Q: What does r²SCAN+rVV10 give for one Xe atom in phosphosilicate glass with one P to eight Si (modelled as Si32P4O74) (at one cell's bottleneck, centred 2.83 Å from the nearest atom of the undisturbed glass, closest contact Xe to O 3.06 Å) (remark: not checked against measurements; the glass is a bond-switching model; bonds of the glass change; the gas only turns or shifts at the saddle; counted from a lower form of the glass)?
A: The Ea for permeation (highest transition state on the easiest route through the glass vs. the free gas) is 2.00 eV, the migration barrier from the lowest-energy site to the highest saddle point on the most favorable path through the glass is 2.10 eV and the ΔZPE (permeation barrier) is 0.01 eV.

Q: What does r²SCAN+rVV10//rev-vdW-DF2 give for the reaction Ta(N(CH3)2)2(NH2)* → Ta(N(CH3)2)(NH2)* + N(CH3)2* on N-terminated ε-TaN(10-11) (remark: the same calculation in rev-vdW-DF2 missed its lab check)?
A: The intrinsic activation energy of the surface step, from the adsorbed reactant is 0.74 eV.

Q: What does rev-vdW-DF2 give for an adlayer of HCOO on Rh(111) (1.01 nm² cell)?
A: The work function of the adsorbate-covered surface at 8.9 per nm² is 5.50 eV, the average net Bader charge on each adsorbate at 8.9 nm^-2 is -0.45 e, the work function of the adsorbate-covered surface at 9.9 per nm² is 6.49 eV and the average net Bader charge on each adsorbate at 9.9 nm^-2 is -0.43 e.

Q: What does transition-state theory on rev-vdW-DF2//r²SCAN+rVV10 give for the reaction AsH3(g) → AsH2* + H* (dissociative adsorption; AsH2 goes to the Si atom and H to the P atom) at the two atoms of one dimer (bare Si and bare P) on clean Si(001)-(2×1) (surface cell area 2.36 nm²) (remark: r2SCAN+rVV10 missed its lab check on barriers; the adsorbed state is at another site)?
A: The log10 of the rate constant in s⁻¹ from the adsorbed state at 400 °C is 7.2, the log10 of the rate constant in s⁻¹ from the adsorbed state at 600 °C is 8.6, the log10 of the rate constant in s⁻¹ from the adsorbed state at 800 °C is 9.4 and the log10 of the rate constant in s⁻¹ from the adsorbed state at 1000 °C is 10.0.

Task: estimate the HSE06 on r²SCAN+rVV10 geometries result for anatase-phase TiO2 in which silicon replaces 1 of the titanium atoms in 8 formula units (Cm phase under -2% (101) epitaxial strain) (remark: not checked against measurements).
Answer: calculated band gap Eg 3.42 eV

Task: estimate the r²SCAN with semicore states result for an In atom (bonded to 6 O at 2.15 to 2.54 Å) in amorphous In-Ga-Zn-O (In:Ga:Zn = 1:1:2) (non-defective cell, melt-quench realization 6) (remark: such values missed their lab check, which had only other elements; a learned potential made the glass).
Answer: ¹¹⁵In NQCC (C_Q) 225 MHz

Task: estimate the ωB97M(2)//PBE0-D3(BJ) result for the gas-phase reaction GeMe3(OiPr) → GeHMe3 + Me2CO (remark: not checked against measurements).
Answer: ΔH_298K for the reaction 92.1 kJ/mol

Q: What does ωB97M(2)//PBE0-D3(BJ) give for the gas-phase reaction Si(OMe)3(OiPr) → Si(OH)(OMe)3 + propene (remark: not checked against measurements)?
A: The ΔH_298K for the reaction is 64.5 kJ/mol.

Task: estimate the r2SCAN result for an In atom (bonded to 5 O; 3.70 Å from the defect) at an O vacancy holding one H (charge +1; as H on metal; the missing O was bonded to 3 In and 1 Zn; nearest metals Zn at 1.9 Å, In at 2.1 Å, In at 2.2 Å, In at 2.4 Å and In at 3.6 Å) in amorphous In-Ga-Zn-O (In:Ga:Zn = 4:1:1) (remark: not checked against measurements; a learned potential made the glass; without the cell's charged background, about 0.2 eV higher per unit of positive charge; with the core hole its sign may differ).
Answer: initial-state In 1s binding energy relative to the average for indium in the defect-free film -0.30 eV and initial-state In 1s core-level binding energy shift relative to the same atom in the defect-free structure 0.10 eV

Q: What does r²SCAN-D4//ωB97X-D3(BJ) give for the gas-phase dissociation Pt(acac)2 → Pt(acac) + acac (acac: acetylacetonato) (remark: not checked against measurements)?
A: The ΔE_diss(0 K) is 5.04 eV.

Task: estimate the HSE06 result for V_O defect in the interface region of a-Al2O3 on a-InGaZnO4 (site in the amorphous InGaZnO4 film, 3.9 Å off interface 2, bonds to 3 gallium and 1 zinc) (remark: one site in one model; one charge is only metastable; not converged with the cell's size; an unsure charge correction; a lower structure may be missing; this method missed its lab check).
Answer: ε(+2/+1) − E_VBM, a-InGaZnO4 3.83 eV, CTL (+2/+1) depth below the a-InGaZnO4 CBM -1.20 eV, ε(+2/+1) − E_VBM, a-Al2O3 3.74 eV and CTL (+2/+1) depth below the a-Al2O3 CBM 1.70 eV

Task: estimate the ωB97M-V//PBE0-D3(BJ) result for the gas-phase reaction W(CO)5 → W(CO)4 + CO (remark: this method missed its lab check).
Answer: BDE at 298 K 177.1 kJ/mol, Gibbs free energy of reaction at 298 K and 1 bar 130 kJ/mol, Gibbs free energy of reaction at 500 K and 1 bar 97 kJ/mol and Gibbs free energy of reaction at 700 K and 1 bar 64 kJ/mol

Q: What does transition-state theory on r²SCAN+rVV10 give for a single Ir adatom on Ir(111) with 25% of the surface-layer atoms replaced by Au (remark: not checked against measurements; the added element's arrangement is assumed; the prefactor is assumed, and may be tenfold off)?
A: The rate per path of the adatom exchange mechanism with a surface-layer atom at 25 °C is 3.7e-11 s⁻¹, the rate per path of the adatom exchange mechanism with a surface-layer atom at 100 °C is 1.5e-06 s⁻¹, the rate per path of the adatom exchange mechanism with a surface-layer atom at 250 °C is 0.25 s⁻¹ and the rate per path of the adatom exchange mechanism with a surface-layer atom at 400 °C is 200 s⁻¹.

Task: estimate the harmonic transition-state theory on RPBE//rev-vdW-DF2 result for the reaction NH* + O* → OH* + N* on Al/Co-terminated CoAl(110).
Answer: log10 k_fwd (s⁻¹ per site, unit coverages) at 200 °C -0.7, log10 k_fwd (s⁻¹ per site, unit coverages) at 300 °C 1.7, log10 k_fwd (s⁻¹ per site, unit coverages) at 400 °C 3.4 and log10 of the site-normalized backward rate constant in s⁻¹ at unit coverages, 300 °C 6.6

Task: estimate the r2SCAN result for V_O–N complex near the a-HfO2/a-In2O3 interface (in the amorphous In2O3, 6.5 Å away from interface 1) (remark: one site in one model; shallow levels aren't counted; includes a wider rearrangement of the stack).
Answer: lowest-formation-energy charge state across the whole amorphous In2O3 band gap 4 e

Q: What does ωB97M-V//r²SCAN+rVV10 with a CCSD(T) cluster correction give for the etch step (*Si)2(*SiH)SiH + F2(g) → (*Si)2(*SiH)SiF + HF(g) (F2 replacing H) on Si(100)-(2×1), with one H on each dimer atom (1.18 nm² cell) (remark: not checked against measurements)?
A: The ΔE (separated reactants → separated products) is -6.76 eV, the reaction energy to the adsorbed products, referenced to the separated reactants, excluding desorption is -7.11 eV and the product desorption energy is 0.36 eV.

Task: estimate the PW6B95-D3(BJ)//ωB97X-D3(BJ) result for the reaction of SiH2Cl2 with CH3CH(CH3)OH to form SiHCl2OCH(CH3)2 and H2 in the gas phase.
Answer: 298 K reaction enthalpy -111.0 kJ/mol

Task: estimate the PBE0-D3(BJ)//ωB97X-D3(BJ) result for the gas-phase dissociative electron attachment e⁻ + SiMe3(OtBu) → SiMe3⁻ + OtBu (remark: not checked against measurements).
Answer: reaction threshold energy from thermochemistry at 0 K 4.06 eV

Task: estimate the r2SCAN result for Al2 Ir1 Li1 (Fm-3m) (remark: not checked against measurements).
Answer: G/A (ballistic) across (001) 0.892 ×10¹⁵ S/m², G/A (ballistic) across (110) 0.883 ×10¹⁵ S/m², G/A (ballistic) across (111) 0.872 ×10¹⁵ S/m² and average Sharvin conductance per unit area over all plane orientations 0.887 ×10¹⁵ S/m²

Task: estimate the r²SCAN+rVV10 result for (La, Al) co-substituted perovskite SrTiO3 (1 La on Sr sites and 1 Al on Ti sites per 4 formula units) (lowest arrangement found, (110) film clamped to the lattice of SrRuO3, space group P1, pseudocubic axes a ≤ b) (remark: this method missed its lab check; functionals disagree on how polar it is; for one orientation of the dopants; the cell is polar, so this may be a frozen ferroelectric's response; its symmetry isn't settled; r2SCAN+rVV10 missed a lab check of how strain shifts anatase's soft mode; omits the quantum motion that keeps real SrTiO3 non-polar).
Answer: polar soft-mode frequency ωSM along a 24 cm^-1, frequency of the soft mode polarized along b 63 cm^-1, soft-mode frequency along the c axis 139 cm^-1, fraction of the a-axis ionic permittivity due to the soft mode 0.49, b-axis soft-mode contribution normalized to the b-axis ionic dielectric constant 0.21 and ratio of the soft-mode dielectric strength to the ionic permittivity along c 0.44

Task: estimate the RPBE//rev-vdW-DF2 result for SiBr2CH3 adsorbed on the Si-terminated (112) surface of tetragonal MoSi2 (remark: the same calculation in rev-vdW-DF2 missed its lab check; some starts fell apart, so it may be short-lived).
Answer: formation energy referenced to gas-phase CH4, SiH4, HBr and H2 -1.65 eV

Q: What does B2GP-PLYP-D3(BJ)//ωB97X-D3(BJ) give for ion-pair production in the gas phase (e + AlH2F → AlH2⁺ + F⁻ + e) (remark: not checked against measurements)?
A: The reaction threshold energy from thermochemistry at 0 K is 10.47 eV.

Task: estimate the ωB97M-V//PBE0-D3(BJ) result for the gas-phase reaction Hf(tBu)4 → HfH(tBu)3 + Me2C=CH2 (remark: not checked against measurements).
Answer: ΔH_298K for the reaction 94.9 kJ/mol, Gibbs free energy of reaction at 298 K and 1 bar 32 kJ/mol, Gibbs free energy of reaction at 500 K and 1 bar -9 kJ/mol and Gibbs free energy of reaction at 700 K and 1 bar -49 kJ/mol

Task: estimate the r²SCAN+rVV10//rev-vdW-DF2 result for H* + MoO2Cl2* → HCl* + MoO2Cl* on Si-terminated Mo5Si3(110) (remark: this method puts whole depositions too far uphill).
Answer: ΔEr (each adsorbed species calculated separately) 1.29 eV

Task: estimate the r²SCAN+rVV10 result for ethanethiol on the bare GaAs(110) surface (molecular adsorbate, areal density 0.74 nm⁻²) (remark: this method missed its lab check).
Answer: ΔE_ads (negative means binding) -1.05 eV

Q: What does r2SCAN give for the N_O defect in alpha-quartz silica (charge 0, C1 symmetry, atom: the defect's N, with 2 Si as neighbours)?
A: The Einstein wavenumber ν̃_E in the stiffest direction with the remaining atoms held fixed is 974 cm^-1, the middle principal Einstein frequency of the atom with the rest of the lattice held fixed is 450 cm^-1 and the single-atom vibrational frequency in the softest direction with all other atoms frozen is 329 cm^-1.

Task: estimate the r²SCAN+rVV10 result for lithium- and indium-codoped wurtzite ZnO, with 4.17% and 4.17% of cation sites occupied, respectively (cell relaxed to zero stress, single Zn44Li2In2O48 SQS, lowest-energy polarization inversion path found with no imposed uniformity, 48 f.u.).
Answer: V‡ per cation site 24.06 Å³, c/a ratio in the transition-state geometry 1.601 and calculated band gap Eg (at the transition state) 1.10 eV

Q: What does ωB97M-V/C-PCM//B3LYP-D4 give for the B-O bond-breaking reaction in wet etching of borosilicate glass (modeled as a B(OH)2-OSi(OH)3 cluster) by aqueous H3PO4 (1 M etchant, 3 more waters treated explicitly, associative channel) (remark: this method missed its lab check; the change with temperature is unreliable)?
A: The log10 of the pseudo-first-order Eyring rate constant per bond in s⁻¹ at 80 °C and 1 mol/L etchant is 4.1 and the log10 of the pseudo-first-order Eyring rate constant per bond in s⁻¹ at 160 °C and 1 mol/L etchant is 3.7.

Task: estimate the r2SCAN result for interstitial H (charge 0; as H on metal; nearest metals Zn at 1.8 Å, Zn at 2.7 Å, Ga at 3.0 Å, Ga at 3.3 Å and Ga at 3.3 Å) in glassy InGaZnO4 (remark: not checked against measurements; a learned potential made the glass; this form is never the stable one in HSE06).
Answer: In, Ga and H hyperfine-induced ESR width (SD of the full spectrum about its centre) 19.9 mT, root-mean-square width of the entire electron spin resonance spectrum arising from indium, gallium and hydrogen hyperfine interactions (neglecting the nucleus that broadens it most) 1.5 mT and spin delocalization (participation ratio, fraction of the ~170-atom cell) 0.025

Q: What does r²SCAN + a Boltzmann size-effect model give for Lu1 Os2 Si2 (I4/mmm) (single-crystalline, (100) top surface, I ∥ [010], specularity parameter p = 0 at all surfaces) (remark: not checked against measurements; its bulk resistivity comes from a calculation that missed its lab check)?
A: The resistivity at 295 K for a film thickness of 5 nm is 38.2 μΩ·cm, the resistivity at 295 K for a film thickness of 10 nm is 29.9 μΩ·cm and the resistivity at 295 K for a film thickness of 20 nm is 25.4 μΩ·cm.

Task: estimate the LAK on r²SCAN geometries result for an O atom (bonded to 3 In; 3.11 Å from the defect) at interstitial H (charge -1; as H on metal; nearest metals In at 1.8 Å, Zn at 1.8 Å, In at 3.0 Å, Zn at 3.1 Å and Zn at 3.2 Å) in amorphous In-Ga-Zn-O (In:Ga:Zn = 2:1:2) (remark: such values missed their lab check; a learned potential made the glass; usually not the lowest form at this charge).
Answer: NQCC C_Q for ¹⁷O 3.38 MHz

Q: What does r²SCAN-D4//ωB97X-D3(BJ) give for the gas-phase oxidative addition Rh(Me-amd)(CO)2 + HCl → RhH(Me-amd)Cl(CO)2 (Me-amd: N,N'-dimethylacetamidinate) (remark: the same calculation in ωB97M-V missed its lab check on transition metals' reaction enthalpies; a species has a lower, rearranged form; the path may end in a higher isomer of the product)?
A: The 298 K reaction enthalpy is -32.0 kJ/mol.